First-principles data

crystal, system, functional, remark, "dopant or impurity segregation energy, bulk Mo substitutional site as zero (negative if trapped) [eV]"
Nb at the Σ11 (113) symmetric tilt grain boundary about [11̄0] in bcc Mo, "replacing the least crowded molybdenum atom, one solute atom for every 0.99 nm²", r2SCAN, this method missed its lab check, -0.57